Computed values

K2H2SeS (space group P1); DFT (PBEsol); E_mix (ref. KHSe and KHS, both Cc): 0.738 meV per atom